Relaxed structures from a DFT study of Pt(PF3) adsorbed on Pt(111)

They can include metastable forms and reference structures, such as a clean host or a free molecule. Learned potentials proposed many of the starting structures, and made any amorphous part.

A slab (F3PPt77), relaxed in rev-vdW-DF2 with the first 38 atoms held:
81
Lattice="12.1874 0 0 -6.0937 10.5546 0 0 0 25" pbc="T T F"
Pt 0 0 6
Pt 4.811 0.555 6
Pt 9.622 1.111 6
Pt 2.245 1.667 6
Pt 7.056 2.222 6
Pt -0.321 2.777 6
Pt 4.49 3.333 6
Pt 9.301 3.889 6
Pt 1.924 4.444 6
Pt 6.735 5 6
Pt -0.641 5.555 6
Pt 4.169 6.111 6
Pt -3.207 6.666 6
Pt 1.604 7.222 6
Pt 6.414 7.777 6
Pt -0.962 8.333 6
Pt 3.849 8.888 6
Pt -3.528 9.444 6
Pt 1.283 9.999 6
Pt 3.207 0.37 8.283
Pt 8.018 0.926 8.283
Pt 0.641 1.481 8.283
Pt 5.452 2.037 8.283
Pt 10.263 2.592 8.283
Pt 2.886 3.148 8.283
Pt 7.697 3.703 8.283
Pt 0.321 4.259 8.283
Pt 5.132 4.814 8.283
Pt -2.245 5.37 8.283
Pt 2.566 5.925 8.283
Pt 7.377 6.481 8.283
Pt 0 7.036 8.283
Pt 4.811 7.592 8.283
Pt -2.566 8.147 8.283
Pt 2.245 8.703 8.283
Pt -5.132 9.258 8.283
Pt -0.321 9.814 8.283
Pt 4.49 10.369 8.283
Pt 6.429 0.726 10.54
Pt 11.242 1.283 10.545
Pt 8.673 2.393 10.538
Pt -1.267 4.057 10.545
Pt 8.351 5.164 10.538
Pt 0.974 5.724 10.543
Pt 5.781 6.276 10.546
Pt -1.589 6.833 10.538
Pt 3.219 7.387 10.545
Pt -4.16 7.943 10.539
Pt 0.654 8.501 10.539
Pt 5.466 9.056 10.539
Pt -1.915 9.611 10.538
Pt 2.9 10.169 10.54
Pt 1.62 0.182 10.561
Pt 3.858 1.84 10.55
Pt 1.298 2.954 10.558
Pt 6.093 3.502 10.561
Pt 3.534 4.613 10.557
Pt 4.85 0.514 12.821
Pt 9.646 1.084 12.836
Pt 2.241 1.554 12.847
Pt 7.117 2.186 12.843
Pt -0.301 2.748 12.846
Pt 4.608 3.313 12.847
Pt 9.339 3.865 12.84
Pt 6.794 4.991 12.844
Pt -0.621 5.537 12.839
Pt 4.203 6.093 12.845
Pt -3.174 6.637 12.834
Pt 1.627 7.209 12.84
Pt 6.442 7.747 12.841
Pt -0.931 8.305 12.836
Pt 3.874 8.862 12.835
Pt -3.497 9.384 12.841
Pt 1.313 9.969 12.837
Pt 6.094 10.507 12.842
Pt 1.921 4.463 12.854
Pt 2.894 3.146 14.864
F 3.471 0.416 16.435
P 3.784 1.954 16.415
F 5.351 1.877 16.479
F 3.498 2.275 17.928

A slab (F3PPt77), relaxed in rev-vdW-DF2 with the first 38 atoms held:
81
Lattice="12.1874 0 0 -6.0937 10.5546 0 0 0 25" pbc="T T F"
Pt 0 0 6
Pt 4.811 0.555 6
Pt 9.622 1.111 6
Pt 2.245 1.667 6
Pt 7.056 2.222 6
Pt -0.321 2.777 6
Pt 4.49 3.333 6
Pt 9.301 3.889 6
Pt 1.924 4.444 6
Pt 6.735 5 6
Pt -0.641 5.555 6
Pt 4.169 6.111 6
Pt -3.207 6.666 6
Pt 1.604 7.222 6
Pt 6.414 7.777 6
Pt -0.962 8.333 6
Pt 3.849 8.888 6
Pt -3.528 9.444 6
Pt 1.283 9.999 6
Pt 3.207 0.37 8.283
Pt 8.018 0.926 8.283
Pt 0.641 1.481 8.283
Pt 5.452 2.037 8.283
Pt 10.263 2.592 8.283
Pt 2.886 3.148 8.283
Pt 7.697 3.703 8.283
Pt 0.321 4.259 8.283
Pt 5.132 4.814 8.283
Pt -2.245 5.37 8.283
Pt 2.566 5.925 8.283
Pt 7.377 6.481 8.283
Pt 0 7.036 8.283
Pt 4.811 7.592 8.283
Pt -2.566 8.147 8.283
Pt 2.245 8.703 8.283
Pt -5.132 9.258 8.283
Pt -0.321 9.814 8.283
Pt 4.49 10.369 8.283
Pt 6.429 0.726 10.54
Pt 11.242 1.283 10.545
Pt 8.674 2.393 10.538
Pt -1.266 4.056 10.545
Pt 8.351 5.164 10.538
Pt 0.975 5.724 10.543
Pt 5.781 6.276 10.546
Pt -1.588 6.833 10.538
Pt 3.219 7.387 10.545
Pt -4.16 7.943 10.539
Pt 0.655 8.5 10.539
Pt 5.466 9.056 10.539
Pt -1.915 9.61 10.538
Pt 2.9 10.169 10.54
Pt 1.62 0.182 10.561
Pt 3.858 1.84 10.55
Pt 1.298 2.954 10.558
Pt 6.094 3.502 10.561
Pt 3.534 4.613 10.557
Pt 4.851 0.513 12.821
Pt 9.647 1.084 12.836
Pt 2.242 1.555 12.848
Pt 7.118 2.185 12.843
Pt -0.301 2.747 12.846
Pt 4.609 3.312 12.846
Pt 9.339 3.864 12.841
Pt 6.795 4.991 12.844
Pt -0.621 5.537 12.839
Pt 4.203 6.093 12.845
Pt -3.174 6.637 12.834
Pt 1.628 7.209 12.84
Pt 6.442 7.747 12.841
Pt -0.931 8.305 12.836
Pt 3.875 8.861 12.835
Pt -3.497 9.384 12.84
Pt 1.314 9.969 12.837
Pt 6.095 10.507 12.842
Pt 1.921 4.462 12.855
Pt 2.899 3.147 14.864
F 3.538 0.413 16.403
P 3.801 1.961 16.412
F 5.368 1.934 16.501
F 3.481 2.248 17.925

A slab (F3PPt77), relaxed in rev-vdW-DF2 with the first 38 atoms held:
81
Lattice="12.1874 0 0 -6.0937 10.5546 0 0 0 25" pbc="T T F"
Pt 0 0 6
Pt 4.811 0.555 6
Pt 9.622 1.111 6
Pt 2.245 1.667 6
Pt 7.056 2.222 6
Pt -0.321 2.777 6
Pt 4.49 3.333 6
Pt 9.301 3.889 6
Pt 1.924 4.444 6
Pt 6.735 5 6
Pt -0.641 5.555 6
Pt 4.169 6.111 6
Pt -3.207 6.666 6
Pt 1.604 7.222 6
Pt 6.414 7.777 6
Pt -0.962 8.333 6
Pt 3.849 8.888 6
Pt -3.528 9.444 6
Pt 1.283 9.999 6
Pt 3.207 0.37 8.283
Pt 8.018 0.926 8.283
Pt 0.641 1.481 8.283
Pt 5.452 2.037 8.283
Pt 10.263 2.592 8.283
Pt 2.886 3.148 8.283
Pt 7.697 3.703 8.283
Pt 0.321 4.259 8.283
Pt 5.132 4.814 8.283
Pt -2.245 5.37 8.283
Pt 2.566 5.925 8.283
Pt 7.377 6.481 8.283
Pt 0 7.036 8.283
Pt 4.811 7.592 8.283
Pt -2.566 8.147 8.283
Pt 2.245 8.703 8.283
Pt -5.132 9.258 8.283
Pt -0.321 9.814 8.283
Pt 4.49 10.369 8.283
Pt 6.427 0.719 10.538
Pt 11.238 1.28 10.542
Pt 3.857 1.832 10.546
Pt 8.674 2.388 10.537
Pt 1.295 2.943 10.544
Pt 6.103 3.499 10.538
Pt -1.27 4.056 10.538
Pt 3.543 4.612 10.539
Pt 8.348 5.167 10.537
Pt 0.976 5.724 10.54
Pt -1.589 6.837 10.539
Pt 3.224 7.393 10.545
Pt 0.656 8.503 10.538
Pt 2.903 10.166 10.545
Pt 1.611 0.169 10.556
Pt 5.79 6.293 10.562
Pt -4.16 7.952 10.551
Pt 5.468 9.063 10.557
Pt -1.925 9.612 10.562
Pt -0.001 0.017 12.848
Pt 4.871 0.546 12.845
Pt 9.643 1.092 12.838
Pt 2.279 1.648 12.846
Pt 7.09 2.193 12.833
Pt -0.296 2.764 12.839
Pt 4.518 3.302 12.841
Pt 9.333 3.859 12.835
Pt 1.95 4.417 12.835
Pt 6.766 4.94 12.841
Pt -0.61 5.524 12.836
Pt 4.171 6.063 12.843
Pt -3.167 6.624 12.815
Pt 1.629 7.194 12.836
Pt -0.9 8.296 12.844
Pt 3.869 8.858 12.847
Pt 1.321 9.975 12.841
Pt 6.411 7.665 12.854
Pt -3.409 9.423 12.853
Pt -5.128 9.268 14.868
F -3.46 6.86 16.153
P -4.283 8.152 16.497
F -3.241 8.85 17.443
F 6.955 7.542 17.59

A slab (F3PPt77), relaxed in rev-vdW-DF2 with the first 38 atoms held:
81
Lattice="12.1874 0 0 -6.0937 10.5546 0 0 0 25" pbc="T T F"
Pt 0 0 6
Pt 4.811 0.555 6
Pt 9.622 1.111 6
Pt 2.245 1.667 6
Pt 7.056 2.222 6
Pt -0.321 2.777 6
Pt 4.49 3.333 6
Pt 9.301 3.889 6
Pt 1.924 4.444 6
Pt 6.735 5 6
Pt -0.641 5.555 6
Pt 4.169 6.111 6
Pt -3.207 6.666 6
Pt 1.604 7.222 6
Pt 6.414 7.777 6
Pt -0.962 8.333 6
Pt 3.849 8.888 6
Pt -3.528 9.444 6
Pt 1.283 9.999 6
Pt 3.207 0.37 8.283
Pt 8.018 0.926 8.283
Pt 0.641 1.481 8.283
Pt 5.452 2.037 8.283
Pt 10.263 2.592 8.283
Pt 2.886 3.148 8.283
Pt 7.697 3.703 8.283
Pt 0.321 4.259 8.283
Pt 5.132 4.814 8.283
Pt -2.245 5.37 8.283
Pt 2.566 5.925 8.283
Pt 7.377 6.481 8.283
Pt 0 7.036 8.283
Pt 4.811 7.592 8.283
Pt -2.566 8.147 8.283
Pt 2.245 8.703 8.283
Pt -5.132 9.258 8.283
Pt -0.321 9.814 8.283
Pt 4.49 10.369 8.283
Pt 1.61 0.182 10.536
Pt 6.417 0.724 10.532
Pt 11.228 1.306 10.533
Pt 3.853 1.846 10.531
Pt 8.664 2.411 10.536
Pt 1.294 2.972 10.537
Pt 6.113 3.508 10.534
Pt -1.275 4.078 10.537
Pt 0.971 5.744 10.534
Pt 0.651 8.5 10.533
Pt 5.469 9.082 10.534
Pt -1.92 9.619 10.537
Pt 2.894 10.182 10.528
Pt 3.551 4.637 10.552
Pt 8.361 5.209 10.593
Pt 5.794 6.296 10.569
Pt -1.62 6.845 10.591
Pt 3.233 7.398 10.553
Pt -4.144 7.94 10.595
Pt 0.008 0.088 12.839
Pt 4.825 0.544 12.834
Pt 9.639 1.114 12.839
Pt 2.26 1.696 12.834
Pt 7.077 2.145 12.835
Pt -0.298 2.798 12.837
Pt 4.476 3.296 12.83
Pt 9.339 3.853 12.827
Pt 1.959 4.459 12.838
Pt 6.722 4.815 12.788
Pt -0.576 5.545 12.83
Pt 1.637 7.221 12.842
Pt 6.354 7.959 12.79
Pt -0.916 8.356 12.825
Pt 3.823 8.928 12.835
Pt -3.509 9.498 12.829
Pt 1.304 9.988 12.831
Pt 4.213 6.119 12.893
Pt -3.129 6.678 13.087
Pt 6.759 6.411 14.77
P -3.145 6.677 15.329
F -1.581 6.859 15.639
F 8.942 5.402 16.275
F -3.534 7.901 16.268

A slab (F3PPt77), relaxed in rev-vdW-DF2 with the first 38 atoms held:
81
Lattice="12.1874 0 0 -6.0937 10.5546 0 0 0 25" pbc="T T F"
Pt 0 0 6
Pt 4.811 0.555 6
Pt 9.622 1.111 6
Pt 2.245 1.667 6
Pt 7.056 2.222 6
Pt -0.321 2.777 6
Pt 4.49 3.333 6
Pt 9.301 3.889 6
Pt 1.924 4.444 6
Pt 6.735 5 6
Pt -0.641 5.555 6
Pt 4.169 6.111 6
Pt -3.207 6.666 6
Pt 1.604 7.222 6
Pt 6.414 7.777 6
Pt -0.962 8.333 6
Pt 3.849 8.888 6
Pt -3.528 9.444 6
Pt 1.283 9.999 6
Pt 3.207 0.37 8.283
Pt 8.018 0.926 8.283
Pt 0.641 1.481 8.283
Pt 5.452 2.037 8.283
Pt 10.263 2.592 8.283
Pt 2.886 3.148 8.283
Pt 7.697 3.703 8.283
Pt 0.321 4.259 8.283
Pt 5.132 4.814 8.283
Pt -2.245 5.37 8.283
Pt 2.566 5.925 8.283
Pt 7.377 6.481 8.283
Pt 0 7.036 8.283
Pt 4.811 7.592 8.283
Pt -2.566 8.147 8.283
Pt 2.245 8.703 8.283
Pt -5.132 9.258 8.283
Pt -0.321 9.814 8.283
Pt 4.49 10.369 8.283
Pt 1.599 0.178 10.548
Pt 6.432 0.737 10.532
Pt 3.854 1.844 10.541
Pt 8.677 2.41 10.537
Pt 1.28 2.956 10.537
Pt 6.107 3.514 10.53
Pt -1.281 4.068 10.54
Pt 3.525 4.616 10.53
Pt 0.949 5.738 10.534
Pt 5.768 6.292 10.546
Pt 3.206 7.399 10.54
Pt 0.643 8.511 10.53
Pt 5.46 9.073 10.549
Pt -1.921 9.633 10.544
Pt 2.898 10.181 10.534
Pt 11.239 1.281 10.556
Pt 8.351 5.21 10.589
Pt -1.633 6.85 10.593
Pt -4.162 7.952 10.589
Pt 4.888 0.587 12.835
Pt 9.646 1.098 12.844
Pt 2.259 1.695 12.833
Pt 7.087 2.217 12.832
Pt -0.31 2.77 12.842
Pt 4.497 3.324 12.833
Pt 9.32 3.867 12.834
Pt 1.926 4.435 12.833
Pt 6.729 4.946 12.832
Pt -0.621 5.54 12.833
Pt 4.121 6.068 12.832
Pt 1.602 7.211 12.836
Pt 6.309 7.664 12.798
Pt -0.897 8.341 12.831
Pt 3.827 8.886 12.834
Pt -3.381 9.524 12.797
Pt 1.32 10.002 12.835
Pt -6.083 10.551 12.891
Pt -3.197 6.668 13.072
Pt -4.809 8.833 14.784
P -3.384 6.904 15.308
F -2.462 5.664 15.748
F 7.601 6.404 16.228
F -2.565 7.91 16.237
